According to r2SCAN ΔSCF on r2SCAN+rVV10 geometries, a surface Ti atom (bonded to 5 O, and to C of the adsorbate; 0.9 Å below the adsorbate-free surface's top heavy atom) beside the adsorbed product of the step AlMe3 → AlMe2* + Me* on clean rutile-TiO2(110) slab (surface concentration Γ = 0.87 nm⁻²) (remark: its lab check passed, but had no case like this; the product may have lower forms; less sure for a transition metal in a compound) has a Ti 2p3/2 core-level shift excluding final-state screening, relative to the same line of the substrate of -0.57 eV.